| formula | space group | functional | remark | result | observed |
|---|---|---|---|---|---|
| ScBiV2O8 | I-4m2, tetragonal | SG4 | - | average electron effective mass 1.32 m_e | - |
| ZnCuSnSiAs4 | I-4, tetragonal | PBEsol | - | density of states within about 0.4 eV of the Fermi energy 0.340 states/eV per atom; G_Hill 24.75 GPa; E_Hill 66.56 GPa; maximum phonon frequency at Γ (simulation cell) 395.9 cm⁻¹; mixing energy relative to Zn2SnSiAs4 and Cu2SnSiAs4 in the I-42m structure 12.43 meV per atom; ν (Hill average) 0.345 | - |
| Ta2C | P-31m, trigonal | r2SCAN | - | calculated density 15.01 g cm⁻³; mean nearest-neighbour distance 2.179 angstrom; lattice constant a 5.404 angstrom; unit-cell edge length c 4.908 angstrom; average distance from Ta to its 3 nearest neighbors 2.182 angstrom | Ta2C (Mo2C type, P-3m1): density = 15.05 g/cm³ (x-ray) |
| Hf2SnTiO8 | Cmm2, orthorhombic | SevenNet-0 (machine-learned potential) | - | ΔH_f -2.95 eV atom⁻¹ | - |
| Cs3AuI2 | I4/mmm, tetragonal | PBEsol | - | ΔH_f -1.17 eV atom⁻¹ | - |
| ScRh2Cu | P4/mmm | BEEF-vdW | - | Debye temperature (elastic) 332.7 K | - |
| Co3Ag3O4 | R-3m, rhombohedral | PET-OMat-S (machine-learned potential) | not the ground state | C11 55.91 GPa; C12 44.97 GPa; C13 13.82 GPa; C33 33.99 GPa; C44 -0.10 GPa | - |
| Sc3Ru2Ga | P4/mmm | r2SCAN | - | lattice constant a 3.259 angstrom; unit-cell edge length c 9.683 angstrom; calculated density 6.567 g cm⁻³; mean nearest-neighbour distance 2.770 angstrom | - |